Computed values

With LC-ωPBE-D3(BJ)/SMD//B3LYP-D4, we obtain for Si–H oxidation in SiH(SiH3)F–H (Si model cluster) by HO2⁻(aq) (reactants plus 3 explicit H2O, etchant conc. 1 M, multistep oxidative route) (remark: this method missed its lab check) an overall free-energy barrier ΔG‡ (25 °C, largest climb from the reactants or any earlier minimum) of 90.4 kJ mol⁻¹ and a log10 of the pseudo-first-order Eyring rate constant per bond in s⁻¹ at 25 °C and 1 mol/L etchant of -3.0.

With r2SCAN-D4//ωB97X-D3(BJ), we obtain for the gas-phase dissociation As(NH2)(NHtBu)2 → As(NH2)(NHtBu) + NHtBu (remark: not checked against measurements) a bond dissociation energy (BDE) at 0 K of 2.51 eV.